First-principles data

| compound | space group | system | functional | remark | result | experiment |
|---|---|---|---|---|---|---|
| TiZrCrN3 | P3m1 | - | MACE-MPA-0 (machine-learned potential) | - | ΔEf -1.29 eV atom⁻¹ | - |
| Cd4Se3Te | P3m1 | uniaxial strain ∥ [0001]: -1.5% | GGA-PBEsol | - | lowest zone-centre optic mode frequency (negative when imaginary) 22.71 cm^-1 | - |
| In2SbBi | R3m | -0.8% biaxial strain in the (0001) plane | PBE+D3(BJ) | - | energy relative to the unstrained structure 1.136 meV atom⁻¹; average in-plane stress (tensile positive) -0.628 GPa | - |
| trigonal Se | P3121 | - | DFT-LDA | doubtful: it relaxed to a cell whose proportions differ from the given one's by over 8% | relative energy E_rel (reference: P3221 structure) -0.18 meV atom⁻¹; arithmetic mean of the Voigt and Reuss shear moduli 26.45 GPa; aggregate Young's modulus Y (VRH) 64.76 GPa; Voigt-Reuss-Hill Poisson ratio ν_VRH 0.224 | shear modulus = 6.46 GPa (gray), Young's modulus = 23.4 GPa (hexagonal, isotropic average from single-crystal elastic constants, ultrasonics), Poisson's ratio = 0.27 (trigonal, isotropic value calculated from elastic data) |
| Li2GaAlTe4 | I-4 | - | PET-MAD-S 1.6 (machine-learned potential) | - | volume 30.0 Å³ per atom | - |
| La2YAl3O9 | P4/mmm | - | r2SCAN meta-GGA | - | volume 10.6 Å³ per atom | - |
| Cs2CdSeSO6 | R-3m | R-3m order with 0% unlike pairs | DFT-LDA | doubtful: it includes the strain energy of another functional's geometry | energy relative to the ordered R3m structure 1.919 meV atom⁻¹ | - |
| NbAs | I41md | - | SevenNet-0 (machine-learned potential) | - | arithmetic mean of the Voigt and Reuss shear moduli 46.42 GPa; aggregate Young's modulus Y (VRH) 125.7 GPa; elastic tensor component C11 229.4 GPa; elastic tensor component C12 160.9 GPa; elastic tensor component C13 108.0 GPa; elastic tensor component C33 147.6 GPa | - |
| SnSc2Se4 | I-4m2 | - | r2SCAN meta-GGA | - | D_calc 4.905 g/cm³; average nearest-neighbour interatomic distance 2.685 angstrom; a-axis length 5.629 angstrom; cell length c 11.21 angstrom; average distance from the Sc site to its 6 nearest neighbors 2.766 angstrom | - |
| ZrH4 | Cmcm | - | rev-vdW-DF2 | - | ΔEf -0.18 eV atom⁻¹ | - |
| HgMgTe2 | R3m | - | PET-OMat-S+D3(BJ) (machine-learned potential) | - | bulk modulus B 38 GPa | - |
| Ca3Hf3Pb2C2 | P-4m2 | on the lattice of Ca3Hf3Sn2C2 | GGA-PBEsol | - | calculated electronic band gap 0.00 eV | - |